First-principles data

With r2SCAN, we obtain for an O atom (bonded to 4 In; 3.84 Å from the defect) at interstitial H (charge -1; as H on metal; nearest metals In at 1.7 Å, Zn at 2.8 Å, In at 3.1 Å, Ga at 3.2 Å and Ga at 3.2 Å) in a-InGaZnO (In:Ga:Zn = 3:2:1) (remark: not checked against measurements; a learned potential made the glass; usually not the lowest form at this charge; without the cell's charged background, about 0.2 eV higher per unit of positive charge; with the core hole its sign may differ) an O 1s XPS binding energy shift (initial-state approximation) referenced to the mean of all O sites in the defect-free film of -0.56 eV and an O 1s binding energy shift without final-state effects, relative to the same atom in the absence of the defect of -0.10 eV.
With DD-r2SCAN, we obtain for carbon in an interstitial position (Cᵢ) in monoclinic HfO₂ [P2₁/c, #14] (net spin 0 μB at charge +4 and 1 μB at charge +3, in a metastable form at charge +4) (remark: one charge is never the lowest (negative U); such values missed their lab check) a structural relaxation energy of the q = +4 state from the atomic positions of the q = +3 state of 2.31 eV, a Huang–Rhys factor in charge state +4, starting from the geometry of charge state +3 of 54, an accepting-mode phonon energy ħΩ for charge state +4, along the +4/+3 configuration coordinate of 40 meV, a structural relaxation energy of the q = +3 state from the atomic positions of the q = +4 state of 2.15 eV, a Huang–Rhys factor in charge state +3, starting from the geometry of charge state +4 of 43 and an accepting-mode phonon energy ħΩ for charge state +3, along the +4/+3 configuration coordinate of 48 meV.
With HSE06 on r2SCAN+rVV10 geometries, we obtain for anatase TiO₂ co-doped with 2 La substituting for Ti and 2 interstitial H per 8 formula units (lowest arrangement found, stress-free) (remark: the same calculation in r2SCAN+rVV10 missed its lab check; the rutile cell is probably only metastable; the rutile cell is partly reconstructed; the anatase cell is partly reconstructed; these methods wrongly put other TiO2 phases below rutile) a total energy with respect to the rutile phase of -165.0 meV per formula unit.
Calculations on P substituting for Al at the Σ11 (113)[1-10] symmetric tilt grain boundary in L12 Al3Sc (1.81 solute atoms per nm²) with r2SCAN yield a shortest phosphorus-scandium distance of 2.74 angstrom, a shortest phosphorus-aluminum distance of 2.78 angstrom, a P solute Bader net charge of -1.83 e and a normal expansion relative to the clean grain boundary of -0.01 angstrom.
With transition-state theory on rev-vdW-DF2//r2SCAN+rVV10, we obtain for Mo(CO)6 adsorbed on a full inhibitor layer of trimethoxy(propyl)silane (bound by Si(nPr)(OMe)3 → SiC5H13O2* + CH2O* + ½ H2; 2.0 per nm²), less one molecule per cell, on bare W(110) (1.48 nm² cell, gas at 10 Pa) (remark: not checked against measurements; the reference layer relaxed to a lower form; with estimated vibrations) a log10(equilibrium coverage) of the molecularly adsorbed species at 250 °C, as a fraction of sites and with reactions neglected of -9.2.
With r2SCAN, we obtain for an O atom (bonded to 2 Ga and 1 Zn; 2.82 Å from the defect) at interstitial H (charge -1; as a hydroxyl; nearest metals Ga at 2.4 Å, Ga at 2.4 Å, Ga at 2.5 Å, Ga at 2.5 Å and Ga at 2.6 Å) in amorphous GaZnO_x (Ga/Zn = 2/1) (remark: not checked against measurements; a learned potential made the glass; metals trap two of the electrons, and in HSE06 such forms are almost never as stable as charge +1; without the cell's charged background, about 0.2 eV higher per unit of positive charge; with the core hole its sign may differ) an O 1s XPS binding energy shift (initial-state approximation) referenced to the mean of all O sites in the defect-free film of -0.69 eV and an O 1s binding energy shift without final-state effects, relative to the same atom in the absence of the defect of -0.61 eV.
With r2SCAN, we obtain for an In atom (bonded to 5 O at 2.06 to 2.30 Å) in a-InGaZnO (In:Ga:Zn = 4:2:3) (defect-free, quenched sample 6) (remark: such values missed their lab check, which had only other elements; a learned potential made the glass) a ¹¹⁵In C_Q of 416 MHz and an EFG tensor asymmetry of 0.28.
Calculations on the nickel gold silicide Ni₃AuSi₆ [R3̄m, #166] (r2SCAN structure) with r2SCAN yield an average carrier speed at the Fermi level of 10.1 ×10⁵ m/s.